DFT results

Q: What does r2SCAN+rVV10 give for a free-standing (111) film of 3 cation layers cut from rhombohedral (R3) HfO2 (indexed on a 5.1 × 5.1 × 5.1 Å cell, bare, faces named by its polarization as cut) (remark: not checked against measurements)?
A: The energy of the crystal that it was cut from relative to the bulk monoclinic (P21/c) phase is 189.1 meV per cation.

Task: estimate the HSE06 on r2SCAN+rVV10 geometries result for a substrate-free Hf0.5Zr0.5O2 film 8 cation layers thick, cut parallel to the (101) plane of the non-polar Pbcn crystal (indices based on a 4.9 × 5.7 × 5.2 Å unit cell, layered Hf/Zr ordering, bare surfaces) (remark: not checked against measurements).
Answer: energy of the crystal that it was cut from relative to the bulk monoclinic (P21/c) phase 84.1 meV per cation

Task: estimate the HSE06 on r2SCAN+rVV10 geometries result for a free-standing (001) slab of polar orthorhombic (Pca21) ZrO2 with 4 cation layers (polar axis ∥ c, 2 (O → 2 F)/27 Å² on each face, +/− faces defined by as-cut P) (remark: not checked against measurements).
Answer: energy of the crystal that it was cut from relative to the bulk monoclinic (P21/c) phase 62.7 meV per cation